Simulation summary

ordered Si₀.₅Ge₀.₃Sn₀.₂ (R3m), Mn at the Si position (site 2 of 5), Mn doping level: 6.67% by PBE => near-Fermi-level density of states (DOS, window half-width ≈ 0.4 eV) 0.153 states/eV per atom, spin polarization ratio near the Fermi energy 38.62 %, total magnetic moment per cell 3.469 μB, largest local magnetic moment (spin contribution) 3.343 μB
hafnium zirconium titanium nitride HfZrTiN₃ (C2), C at the N position (site 2 of 3), 1-in-15 replacement by vdW-DF-cx => near-Fermi-level density of states (DOS, window half-width ≈ 0.4 eV) 0.361 states/eV per atom